Calculated properties

Q: What does PBEsol give for the (110) face of Sc2ZrCo (Pnma, orthorhombic) (spin-unpolarized)?
A: The surface energy is 1.67 J/m².

Task: estimate the r2SCAN result for the (211) surface of Ti2Be2Ga (P4/mbm).
Answer: surface energy 2.39 J/m²

Task: estimate the r2SCAN result for the (10-10) surface of Ir2B3 (P63/mmc).
Answer: surface energy 1.48 J/m²

Task: estimate the r2SCAN result for the (01-15) face of Ba4SrZr5O15 (R-3m, rhombohedral).
Answer: surface energy 1.16 J/m²